Compound, Space group, Theory, Energy of formation [eV per atom]
In3La10Sb3, "P-62m, No. 189", DFT (r2SCAN), -0.8